DFT results

Within DFT-r2SCAN, scheelite-type INaO4 is found to have a valence-band separation E_v1 − E_v2 of 0.00 eV.